Ag1 Cr1 Cu1 F6 in C2/c by r²SCAN+U => vibrational free energy F_vib at T = 50 K 49 meV per atom, vibrational free energy F_vib at T = 100 K 46 meV per atom, vibrational free energy F_vib at T = 200 K 31 meV per atom, vibrational free energy F_vib at T = 298 K 8 meV per atom, vibrational free energy F_vib at T = 600 K -103 meV per atom, vibrational free energy F_vib at T = 1000 K -307 meV per atom
Bi1 O3 Zn1 in R3 by DFT-r2SCAN => vibrational free energy F_vib at T = 50 K 51 meV per atom, vibrational free energy F_vib at T = 100 K 48 meV per atom, vibrational free energy F_vib at T = 200 K 35 meV per atom, vibrational free energy F_vib at T = 298 K 13 meV per atom, vibrational free energy F_vib at T = 600 K -94 meV per atom, vibrational free energy F_vib at T = 1000 K -293 meV per atom
K3 O9 U2 Zr1 in P3m1 by r²SCAN+U => vibrational free energy F_vib at T = 50 K 49 meV per atom, vibrational free energy F_vib at T = 100 K 46 meV per atom, vibrational free energy F_vib at T = 200 K 33 meV per atom, vibrational free energy F_vib at T = 298 K 10 meV per atom, vibrational free energy F_vib at T = 600 K -98 meV per atom, vibrational free energy F_vib at T = 1000 K -299 meV per atom
Ba2 Mg1 Se5 Zr1 in Cmc21 by r²SCAN+rVV10 => vibrational free energy F_vib at T = 50 K 24 meV per atom, vibrational free energy F_vib at T = 100 K 18 meV per atom, vibrational free energy F_vib at T = 200 K -6 meV per atom, vibrational free energy F_vib at T = 298 K -42 meV per atom, vibrational free energy F_vib at T = 600 K -196 meV per atom, vibrational free energy F_vib at T = 1000 K -460 meV per atom
cobaltous chromate in Cmcm by r²SCAN+U => vibrational free energy F_vib at T = 50 K 76 meV per atom, vibrational free energy F_vib at T = 100 K 74 meV per atom, vibrational free energy F_vib at T = 200 K 66 meV per atom, vibrational free energy F_vib at T = 298 K 51 meV per atom, vibrational free energy F_vib at T = 600 K -31 meV per atom, vibrational free energy F_vib at T = 1000 K -194 meV per atom
niobium indium carbide MAX phase by DFT-r2SCAN => vibrational free energy F_vib at T = 50 K 51 meV per atom, vibrational free energy F_vib at T = 100 K 48 meV per atom, vibrational free energy F_vib at T = 200 K 35 meV per atom, vibrational free energy F_vib at T = 298 K 12 meV per atom, vibrational free energy F_vib at T = 600 K -96 meV per atom, vibrational free energy F_vib at T = 1000 K -296 meV per atom
Y-124 in Cmmm by DFT-r2SCAN => vibrational free energy F_vib at T = 50 K 52 meV per atom, vibrational free energy F_vib at T = 100 K 50 meV per atom, vibrational free energy F_vib at T = 200 K 38 meV per atom, vibrational free energy F_vib at T = 298 K 17 meV per atom, vibrational free energy F_vib at T = 600 K -86 meV per atom, vibrational free energy F_vib at T = 1000 K -279 meV per atom
Ba1 O8 Pd1 V2 in P-3 by DFT-r2SCAN => vibrational free energy F_vib at T = 50 K 72 meV per atom, vibrational free energy F_vib at T = 100 K 70 meV per atom, vibrational free energy F_vib at T = 200 K 60 meV per atom, vibrational free energy F_vib at T = 298 K 42 meV per atom, vibrational free energy F_vib at T = 600 K -46 meV per atom, vibrational free energy F_vib at T = 1000 K -218 meV per atom